Calculated properties

r2SCAN+rVV10 gives CsGdS4Si (P212121, No. 19) a compression modulus of 27 GPa.

r2SCAN+rVV10 gives CdCl6Na2Pd (P1, No. 1) an electron DOS mass mde of 8.0 m_0, a Nc at room temperature of 5.7e+20 cm^-3, an energy offset of the second conduction band from the first of 2.60 eV, a hole effective mass of 3.0 m_0, a hole DOS effective mass of 3.2 m_0 and an effective valence band density of states (300 K) of 1.4e+20 cm^-3.